Computed values

Q: What does LAK give for the Zr-Fe-Ni compound Zr8FeNi3 in #89 (remark: doubtful: it includes the strain energy of another functional's geometry)?
A: The E_f is -0.08 eV per atom.